rev-vdW-DF2 predicts that Ge₃Ga₂Te₆ (R3m, no. 160) (under biaxial strain of -1% in the (0001) plane) has a cell parameter a of 4.067 Å, a lattice parameter c of 62.43 Å, a mass per unit volume of 6.254 g/cm3, a mean nearest-neighbour distance of 2.807 Å, a minimum first-shell distance around Te of 2.786 Å and a maximum distance from Te to its first-shell neighbors of 2.956 Å.
PBE+D3(BJ) gives ordered W₀.₇₅Mo₀.₂₅Se₂ (Imm2, no. 44) (under biaxial strain of +1.6% in the (010) plane) a cell parameter a of 3.333 Å, a cell parameter along the b axis of 25.39 Å, a lattice parameter c of 5.773 Å, a mass per unit volume of 8.698 g/cm3, a mean nearest-neighbour distance of 2.543 Å and a minimum first-shell distance around W of 2.539 Å.
DFT-PBEsol gives LuRbSbI (R3m, no. 160) (external pressure of 4 GPa) a cell parameter a of 4.305 Å, a lattice parameter c of 24.27 Å, a mass per unit volume of 6.510 g/cm3, a mean nearest-neighbour distance of 3.061 Å and an average of the 3 shortest interatomic distances from the Sb site of 2.854 Å.
DFT (LDA) predicts that cubic K₃Sb (Fm-3m, no. 225) has a cell parameter a of 8.190 Å, a mass per unit volume of 2.890 g/cm3, a mean nearest-neighbour distance of 3.546 Å, a minimum first-shell distance around Sb of 3.546 Å and a maximum distance from Sb to its first-shell neighbors of 3.546 Å. In experiments on it, a = 8.5 Å (cubic DO3) and the density is 2.59 g/cm³ (cubic, X-ray density).